r²SCAN+U gives rhombohedral neodymium orthoferrite(12-32) surface (space group No. 167) a surface energy of 1.35 J/m².

DFT-r2SCAN gives Sn2C (space group P-3m1) an energy of formation of 0.10 eV per atom.